Calculated properties

At the r2SCAN+rVV10 level, NaAcPo2 in R-3m shows a net magnetic moment μ of 0.00 μB/atom.